Within DFT (r2SCAN), an O atom (bonded to 1 In, 1 Ga and 1 Zn; 2.93 Å from the defect) at an O vacancy (charge 0; the missing O was bonded to 1 Ga and 2 Zn; nearest metals Zn at 1.5 Å, Ga at 1.7 Å, Zn at 1.9 Å, Zn at 3.2 Å and Zn at 3.5 Å) in melt-quenched amorphous InGaZnO$_{4}$ (quench rate 3 K/ps) (remark: such values missed their lab check; a learned potential made the glass) is found to have an electric quadrupole coupling constant C_Q of the O-17 nucleus of 5.45 MHz and an electric field gradient asymmetry parameter of 0.40.